Simulation summary

1. hexagonal BaP in P-6m2: LDA average volume per atom 31.6 Å³/atom
2. In2AlAs2Sb in P-3m1, -0.5% biaxial strain in the (0001) plane: r2SCAN density of states N(E) averaged over approximately EF ± 0.2 eV 0.403 states/eV per atom, strain energy Es 0.405 meV atom⁻¹, mean in-plane stress σ∥ (positive = tensile) -0.563 GPa
3. rhombohedral Pb3SnMgTe5 in R3m: HSE06 calculated bandgap energy 0.88 eV
4. rhombohedral Li7TaO6 in R3, +1% biaxial strain in the (10-10) plane, other dimensions held: PET-MAD-S 1.6+D3(BJ) (machine-learned potential) strain energy Es 1.476 meV atom⁻¹, mean in-plane stress σ∥ (positive = tensile) 2.520 GPa
5. GaNbO4 in C2/m, +4.5% biaxial strain in the (001) plane: r2SCAN strain energy Es 48.95 meV atom⁻¹, mean in-plane stress σ∥ (positive = tensile) 12.38 GPa
6. Cu2ZnSi2 in C2/m: HSEsol calculated bandgap energy 0.00 eV
7. rhombohedral Cd7S5SeTe in R3m: r2SCAN (remark: doubtful: the gap is so narrow that the bands may be inverted) CBM effective mass 0.12 m0
8. monoclinic Se (selenium) in C2/c, +1% biaxial strain in the (001) plane, other dimensions held: rev-vdW-DF2 CBM effective mass 0.66 m0
9. monoclinic NbSnSSe3 in Cm: r2SCAN+rVV10 average volume per atom 24.4 Å³/atom
10. Li2TlAsS4 in I-42m, +1% biaxial strain in the (100) plane: HSE06 calculated minimum direct energy gap 2.543 eV, median optical transition energy 6.782 eV, strain energy Es 0.495 meV atom⁻¹, mean in-plane stress σ∥ (positive = tensile) 0.412 GPa
11. Sc2Rh4ZnIn in R-3m: PET-OMat-S (machine-learned potential) (remark: without LO-TO splitting) highest-frequency Γ mode without LO–TO splitting 233 cm-1
12. monoclinic C8H4N2 in P21/c, at 3 GPa: r2SCAN+D3(BJ) hole effective mass (harmonic mean over directions) 1.207 m0
13. monoclinic Sr3Zn4Si2 in C2/m, at 1.5 GPa: PET-OMat-S (machine-learned potential) average volume per atom 24.0 Å³/atom
14. cubic SrO2 (strontium peroxide) in Pa-3: HSE12s calculated bandgap energy 5.62 eV
15. rhombohedral Sc2Ru3Co in R-3m, +1% uniaxial strain along [0001]: WC density of states N(E) averaged over approximately EF ± 0.2 eV 0.915 states/eV per atom, DOS spin polarization near EF -23.55 %, largest local magnetic moment (spin contribution) 0.558 μB
16. tetragonal ordered In0.8Al0.2P0.6As0.4 in I-4m2: PBEsol (remark: doubtful) average electronic part of the relative permittivity 13.37, polarization-averaged long-wavelength refractive index 3.656
17. hexagonal PtCu15 in P-6m2: GFN1-xTB (tight binding) average volume per atom 14.1 Å³/atom
18. monoclinic C8H8Br4 in P21/c, at 0.5 GPa: HSE06+D3(BJ) calculated minimum direct energy gap 4.556 eV, hole effective mass (harmonic mean over directions) 1.375 m0
19. K2NaHfOF5 in I4mm: PBEsol formation enthalpy -3.16 eV/atom
20. Pb4Sn3S6Se in Cm, +2% uniaxial strain along [010], other dimensions held: HSE06 mean nearest-neighbor separation 2.798 angstrom
21. hexagonal La3FeInS7 in P63: SCAN+rVV10 (remark: not the ground state) magnetization M 0.33 μB per atom
22. Mg2FeH6 in Fm-3m: LDA calculated bandgap energy 1.79 eV
23. cubic CrPt7 in Fm-3m: LAK (remark: doubtful: it includes the strain energy of another functional's geometry) formation enthalpy 0.09 eV/atom
24. Fe6GaSi in R-3m: PET-OMat-S (machine-learned potential) G_VRH 64.49 GPa, isotropic Young's modulus in the Voigt–Reuss–Hill (VRH) scheme 171.1 GPa, elastic stiffness constant C11 300.1 GPa, elastic stiffness constant C12 112.0 GPa, elastic stiffness constant C13 76.66 GPa, elastic stiffness constant C33 346.7 GPa